Task: estimate the r2SCAN+rVV10 result for Rb3SrIn3I8 (space group R-3m).
Answer: calculated minimum direct band gap 3.14 eV and calculated electronic band gap Eg with SOC included 2.89 eV

Q: What does r2SCAN give for hexagonal RaZrSi3O9 (space group P-6c2)?
A: The average net Bader charge per Ra atom is 1.74 e, the average net Bader charge per Zr atom is 2.78 e, the average net Bader charge per Si atom is 3.33 e and the average net Bader charge per O atom is -1.61 e.